First-principles data

According to HSE06+SOC, free holes in tetragonal Cu9SbAs2S12 [I-42m] has a Seebeck coefficient at 300 K (doping 1e+18 per cm³) of 580 μV/K, a Seebeck coefficient at 300 K (doping 1e+19 per cm³) of 383 μV/K, a Seebeck coefficient at 300 K (doping 1e+20 per cm³) of 192 μV/K and a Seebeck coefficient at 300 K (doping 1e+21 per cm³) of 39 μV/K.
According to r2SCAN+SOC, free holes in hexagonal intermetallic SrIn2 [P63/mmc] (remark: The undoped crystal's own electrons and holes change the coefficient by 10 μV/K or more up to 10²⁰ per cm³ at 300 K, up to 10²⁰ at 600 K and up to 10²⁰ at 900 K, and the second set's often at heavier doping and lower temperature too. Those values, of which some even have their sign reversed, hang on the overlap, and on giving electrons and holes the same relaxation time. r2SCAN can close a real gap. HSE06 gives these bands no gap) has a Seebeck coefficient at 300 K (doping 1e+18 per cm³) of -21 μV/K, a Seebeck coefficient at 300 K (doping 1e+19 per cm³) of -21 μV/K, a Seebeck coefficient at 300 K (doping 1e+20 per cm³) of -20 μV/K and a Seebeck coefficient at 300 K (doping 1e+21 per cm³) of 17 μV/K.